First-principles data

Compound, System, Method, Remark, Result
amorphous SiO2 with 4.1 OH/nm², "reaction [C2H3O2]* + AlMe2(OiPr) → Me* + [C2H3O2]AlMe(OiPr) (AlMe2(OiPr) = isopropoxodimethylaluminium) at a full inhibitor layer of acetic acid (bound by AcOH + OH* → C2H3O2* + H2O; 3.4 per nm²), less one molecule per cell,, cell footprint 1.45 nm²", HSE06-D3(BJ)//r²SCAN+rVV10, not checked against measurements; one patch of a glass that a learned potential made; the slab has a lower form, "reaction energy before product desorption, relative to the separated reactants -1.98 eV; reaction energy from the separated reactants to the separated products -1.07 eV"
reaction star-C4* → CCC* + C* on Al/Rh-terminated RhAl(110), star-C4: three bare carbon atoms around a fourth, RPBE//rev-vdW-DF2, not checked against measurements, ΔrE for separately adsorbed species -0.33 eV
CH3CH(CH3)NCCH2* → CH3C(CH3)NCCH2* + H* on the Si-terminated CoSi2(111) surface, -, rev-vdW-DF2, not checked against measurements, ΔrE for separately adsorbed species 0.58 eV
dissociation step *CCHCO → *CHC + *CO on the (111) facet of Ir, -, RPBE//rev-vdW-DF2, not checked against measurements, ΔrE for separately adsorbed species -0.52 eV
the reaction AlCpCl* → AlCl* + (Cp)* on Al/Co-terminated CoAl(110), -, optB88-vdW//rev-vdW-DF2, this method puts whole depositions too far uphill, ΔrE for separately adsorbed species 0.17 eV
OH-covered wurtzite CoO(0001) (5.7 bridging OH/nm²) as a model for the native oxide on Co, "reaction C5H7O2* + H2O → Hacac + OH* at a full inhibitor layer of acetylacetone (enol) (bound by Hacac + OH* → C5H7O2* + H2O; 2.8 per nm²), cell footprint 1.40 nm²", optB88-vdW//r²SCAN+rVV10, r2SCAN+rVV10 missed its lab check on layers' densities and losses; this method nearly closes the oxide's gap, "reaction energy before product desorption, relative to the separated reactants 0.44 eV; reaction energy from the separated reactants to the separated products 1.12 eV; ΔE_rxn (separated reactants → separated products, surface annealed) 0.96 eV; energy of desorption of the volatile product 0.67 eV"
the reaction MoO2I2* + Zn* → MoO2I* + ZnI* on Mo(110), -, rev-vdW-DF2, this method puts whole depositions too far uphill; a bond is so stretched that an adsorbate may be little more than its pieces, ΔrE for separately adsorbed species -0.10 eV
the reaction CHNH2* → CHNH* + H* on Si-terminated TiSi(210) (axes b < c < a), -, rev-vdW-DF2, not checked against measurements, ΔrE for separately adsorbed species 0.27 eV